TiN(111), with a full layer of NH in the places of the next N, surface N atom (bonded to 2 H and 3 Ti; donating an H bond to Cl, donating an H bond to N; 0.2 Å above the adsorbate-free surface's top heavy atom) beside intact adsorbed AlMe2Cl, coverage 1.08 per nm² / r²SCAN+rVV10 (remark: an idealized termination; a bond of the surface opens) / shortest bond length N-H 1.02 Å / longest bond length N-H 1.03 Å / shortest bond length N-Ti 2.12 Å / longest bond length N-Ti 2.26 Å / hydrogen-bond length from H to its acceptor (donated to Cl) 2.36 Å / hydrogen-bond length from H to its acceptor (donated to N) 2.27 Å